At the r²SCAN level, Co1 Hf1 Sc2 [No. 62] shows a formation energy from the elements of -0.1 eV atom⁻¹.
According to r²SCAN+rVV10, Cl4 Pu1 [No. 13] has a formation energy from the elements of -2.1 eV atom⁻¹.
At the r²SCAN level, Al5 La2 Zn3 [No. 72] shows a formation energy from the elements of -0.5 eV atom⁻¹.
At the r²SCAN level, NdCoSi2 [Cmcm] shows a formation energy from the elements of -0.7 eV atom⁻¹.
At the r²SCAN level, Ca1 Cd1 O4 Si1 [No. 62] shows a formation energy from the elements of -2.7 eV atom⁻¹.
According to r²SCAN+rVV10, Br4 In1 La1 [No. 166] has a formation energy from the elements of -1.7 eV atom⁻¹.
According to r²SCAN+U, Cd1 O12 Pu3 Tl4 [No. 229] has a formation energy from the elements of -2.0 eV atom⁻¹.
At the r²SCAN level, Al4 Co5 Mn1 [No. 123] shows a formation energy from the elements of -0.5 eV atom⁻¹.